Computed values

* clean a-InGaZnO₄ slab, S atom (bonded to H and C, and to Ga of the surface) of intact adsorbed EtSH, surface concentration Γ = 0.86 nm⁻²: PBEsol ΔSCF on r2SCAN+rVV10 geometries (remark: not checked against measurements; one small patch, and a learned potential made the glass; at best metastable, as a reacted form is lower) S 2p3/2 core-level shift relative to S bonded to H and C in gas-phase ethanethiol 0.19 eV
* hydroxylated m-HfO₂(-111) with terminal and bridging OH coverages of 2.3 and 2.3 nm⁻², S atom (bonded to 2 C, and to Hf of the surface) of intact adsorbed thiophene, surface concentration Γ = 0.76 nm⁻²: PBEsol ΔSCF on r2SCAN+rVV10 geometries (remark: not checked against measurements) core-level S 2p3/2 binding-energy shift (relative to S bonded to 2 C in gaseous thiophene) -0.52 eV
* pristine Mo(110), S atom (bonded to H and C, and to 2 Mo of the surface) of intact adsorbed MeSH, surface concentration Γ = 0.89 nm⁻²: r2SCAN ΔSCF on r2SCAN+rVV10 geometries (remark: not checked against measurements; at best metastable, as a reacted form is lower) core-level S 2p3/2 binding-energy shift (relative to S bonded to H and C in gaseous MeSH, after adding the adsorbate-free surface's work function) -0.69 eV, initial-state part of the S 2p3/2 shift (relative to S bonded to H and C in gaseous MeSH, after adding the adsorbate-free surface's work function) 2.81 eV, final-state (screening) part of the S 2p3/2 shift (relative to S bonded to H and C in gaseous MeSH, after adding the adsorbate-free surface's work function) -3.50 eV
* pristine Ru(0001), S atom (in CH3S; bonded to C, and to 3 Ru of the surface) of reacted MeSH (split into CH3S (on Ru) and H (on Ru)), surface concentration Γ = 0.99 nm⁻²: RPBE ΔSCF on r2SCAN+rVV10 geometries (remark: not checked against measurements; other products may be lower) core-level S 2p3/2 binding-energy shift (relative to S bonded to H and C in gaseous MeSH, after adding the adsorbate-free surface's work function) -1.66 eV
* pristine Rh(111), S atom (bonded to 3 Rh of the surface) of reacted H2S (split into S (on Rh) and 2 × H (on Rh)), surface concentration Γ = 1.01 nm⁻²: r2SCAN ΔSCF on r2SCAN+rVV10 geometries (remark: not checked against measurements; other products may be lower) ΔE_B(S 2p3/2) relative to S bound to 2 H in H₂S(g), with the adsorbate-free work function φ added to the Fermi-referenced E_B -3.43 eV, initial-state (IS) shift of the S 2p3/2 core-electron binding energy from that of S attached to 2 H in gaseous H₂S, corrected by adding the adsorbate-free surface's work function 1.36 eV, relaxation contribution to the S 2p3/2 chemical shift relative to S bonded to 2 H in the free H₂S molecule, after addition of the adsorbate-free substrate's work function -4.79 eV
* bare RuAl(110), S atom (bonded to 2 Ru and Al of the surface) of reacted H2S (split into S (on Al and Ru) and 2 × H (on Ru)), coverage 1.00 per nm²: RPBE ΔSCF on r2SCAN+rVV10 geometries (remark: not checked against measurements; other products may be lower) ΔE_B(S 2p3/2) relative to S bound to 2 H in H₂S(g), with the adsorbate-free work function φ added to the Fermi-referenced E_B -4.41 eV
* pristine (0001) facet of β-phase Si₃N₄, S atom (in SH; bonded to H, and to Si of the surface; donating an H bond to N) of reacted H2S (split into SH (on Si) and H (on N)), surface concentration Γ = 0.67 nm⁻²: r2SCAN ΔSCF on r2SCAN+rVV10 geometries (remark: not checked against measurements; the surface is metastable, as it has a lower form; other products may be lower) S 2p3/2 binding energy shift relative to S bonded to 2 H in gas-phase H₂S -2.87 eV, ΔBE_initial(S 2p3/2) vs. S bonded to 2 H in H₂S(g) -0.56 eV, screening contribution to the S 2p3/2 binding energy shift with respect to S bound to 2 H atoms in gaseous H₂S -2.31 eV
* clean (110)-oriented NiAl surface, S atom (bonded to H and C, and to Ni of the surface) of intact adsorbed BuSH, surface concentration Γ = 1.08 nm⁻²: RPBE ΔSCF on r2SCAN+rVV10 geometries (remark: not checked against measurements) core-level S 2p3/2 binding-energy shift (relative to S bonded to H and C in gaseous BuSH, after adding the adsorbate-free surface's work function) -0.78 eV
* pristine NiSi(010) in the Pnma setting with b as the smallest lattice parameter, S atom (in CH3S; bonded to C, and to 2 Si of the surface) of reacted MeSH (split into CH3S (on Si) and H (on Si)), surface concentration Γ = 0.89 nm⁻²: RPBE ΔSCF on r2SCAN+rVV10 geometries (remark: not checked against measurements; the thin slab distorts; the surface is metastable, as it has a lower form; other products may be lower) core-level S 2p3/2 binding-energy shift (relative to S bonded to H and C in gaseous MeSH, after adding the adsorbate-free surface's work function) -2.06 eV
* clean (100)-oriented TiN surface, S atom (bonded to 2 H, and to Ti of the surface) of intact adsorbed H2S, surface concentration Γ = 0.86 nm⁻²: PBEsol ΔSCF on r2SCAN+rVV10 geometries (remark: not checked against measurements) ΔE_B(S 2p3/2) relative to S bound to 2 H in H₂S(g), with the adsorbate-free work function φ added to the Fermi-referenced E_B -2.73 eV
* bare CoSi2(111), ending in a Si-Co-Si trilayer, S atom (in FS; bonded to F, and to Si and Co of the surface) of reacted SF4 (split into FS (on Co and Si) and 3 × F (on Si)), coverage 0.91 per nm²: RPBE ΔSCF on r2SCAN+rVV10 geometries (remark: not checked against measurements; other products may be lower) ΔE_B(S 2p3/2) relative to S bound to 4 F in SF₄(g), with the adsorbate-free work function φ added to the Fermi-referenced E_B -8.82 eV
* am-SiO₂ with a surface OH concentration of 4.1 per nm², S atom (bonded to O and Si of the surface) of adsorbed atomic S, surface concentration Γ = 0.69 nm⁻²: HSE06 ΔSCF on r2SCAN+rVV10 geometries (remark: not checked against measurements; one small patch, and a learned potential made the glass; the surface is metastable, as it has a lower form; a bond of the surface opens) S 2p3/2 binding energy shift relative to S bonded to 2 H in gas-phase H₂S -0.23 eV
* pristine Cu(111), S atom (bonded to 2 O, and to Cu of the surface) of intact adsorbed SO2, surface concentration Γ = 1.14 nm⁻²: PBEsol ΔSCF on r2SCAN+rVV10 geometries (remark: not checked against measurements) ΔE_B(S 2p3/2) relative to S bound to 2 O in SO₂(g), with the adsorbate-free work function φ added to the Fermi-referenced E_B -5.56 eV
* H-terminated Si(100)-(2×1) (one H per dimer atom), S atom (in F2S; bonded to 2 F, and to 2 Si of the surface) of reacted SF4 (split into F2S (on Si) and 2 × F (on Si)), surface concentration Γ = 0.85 nm⁻²: PBEsol ΔSCF on r2SCAN+rVV10 geometries (remark: not checked against measurements; other products may be lower; less sure, as electrons probably drifted into a level that the hole pulls down) S 2p3/2 binding energy shift relative to S bonded to 4 F in gas-phase SF₄ -8.14 eV